DFT results

r2SCAN+rVV10 predicts that the etch step (*O)SiF3 + HF(g) + HF(g) → *OH + HF(g) + SiF4(g) (HF breaking the last Si-O back bond, with a second HF as the proton's relay; once the site has reacted with 2 HF) on OH-covered amorphous SiO2 (4.1 nm⁻²) (site with one Si atom initially bonded to three F (1.57, 1.57, 1.57 Å) and one O (1.59 Å), 1.45 nm² surface cell) (remark: one patch of a glass that a learned potential made; one site of one small amorphous model; the surface is metastable, as it has a lower form) has a bond length of the newly formed O–H bond in the product state of 0.96 Å. r2SCAN + T-matrix and Boltzmann transport predicts that germanium incorporated on the zinc sublattice in indium gallium zinc oxide (space group R3m) (ordered structure, charge state +2, phonon-carrier scattering neglected, directionally averaged) (remark: this method missed its lab check on dopants that give free carriers; the defect's scattering is probably a little low; the real, disordered material conducts heat much less well) has a lattice thermal conductivity at 300 K for a defect concentration of 1 × 10¹⁷ cm⁻³ of 24.8 W/m-K, a phonon thermal conductivity at 300 K and a defect density of 1 × 10¹⁸ cm⁻³ of 24.7 W/m-K, a 300 K lattice thermal conductivity at a defect density of 1E19 cm-3 of 24.2 W/m-K, a kph (300 K, defect conc. 1e20 cm⁻³) of 20.9 W/m-K and a lattice part of the thermal conductivity at 300 K with 1 × 10²¹ defects per cm³ of 13.0 W/m-K.